First-principles data

## La2Te2S (R-3m)
HSE06+D3(BJ) results
calculated band gap: 1.31 eV

## CaMg<sub>2</sub>Te<sub>3</sub> (P-3m1, No. 164)
PBEsol on HSE06 bands + SOC results
electron mobility at 300 K (mean over directions): 136.9 cm²/(V s)
electron mobility at 300 K (in the basal plane): 137.9 cm²/(V s)
electron mobility at 300 K (along c): 134.7 cm²/(V s)
hole mobility at 300 K (mean over directions): 45.21 cm²/(V s)
hole mobility at 300 K (in the basal plane): 35.26 cm²/(V s)
hole mobility at 300 K (along c): 65.10 cm²/(V s)

## AuPd<sub>5</sub>As (P4/mmm, No. 123)
SevenNet-0 (machine-learned potential) results
energy of formation: -0.27 eV per atom

## CrRu<sub>2</sub>Ga (Fm-3m, No. 225), cell parameters taken from CrMn<sub>2</sub>Ga
DFT-PBEsol results
calculated band gap: 0.00 eV

## Mg<sub>2</sub>Sc<sub>2</sub>MoWO<sub>8</sub> (C2/m, No. 12), 15 GPa
DFT-r2SCAN results
remark: not the ground state
volume: 10.8 Å³ per atom

## Cs3NbSe3Te (R3m)
DFT-PBEsol results
volume: 39.8 Å³ per atom

## FrRb2TaO4 (I-42m)
HISS results
calculated band gap: 5.54 eV

## Cu2Sb-type MnAlGe (P4/nmm), at 5 GPa
DFT-r2SCAN results
lowest optical phonon at the zone centre (negative if imaginary): 127.9 cm⁻¹

## K<sub>2</sub>Li<sub>2</sub>SeTe (P4mm, No. 99), -1.2% uniaxial strain parallel to [110]
DFT (LDA) results
static permittivity: 8.2

## CsKBrI (R3m, No. 160), +1% uniaxial strain parallel to [0001]
DFT-r2SCAN results
volume: 46.7 Å³ per atom

## Na<sub>2</sub>ThAs<sub>2</sub> (P-3m1, No. 164), (11-20) biaxial strain, ε = -1.2%
DFT-r2SCAN results
energy relative to the unstrained cell: 2.206 meV/atom
mean in-plane stress, positive in tension: -1.149 GPa

## Pb<sub>3</sub>SnTe<sub>4</sub> (Cmmm, No. 65)
PET-MAD-S 1.6 (machine-learned potential) results
volume: 34.5 Å³ per atom